DFT results

## amorphous InGaZnO₄ quenched at 270 K/ps, O atom (of a hydroxyl; neighbours Ga at 1.87 Å (which has 4 O), In at 2.14 Å (6 O); H at 1.022 Å; 1.02 Å from the defect) at interstitial H (charge +1; as a hydroxyl; nearest metals Ga at 2.3 Å, Zn at 2.5 Å, Zn at 2.7 Å, In at 2.8 Å and In at 3.5 Å)
r2SCAN with half a core hole results
remark: such values missed their lab check; a learned potential made the glass; includes a lasting rearrangement of the glass
O K-edge absorption onset shift relative to the same atom without the defect: 1.52 eV
centre-of-gravity shift of the O K-edge absorption spectrum with respect to the same atom in the defect-free cell: 1.52 eV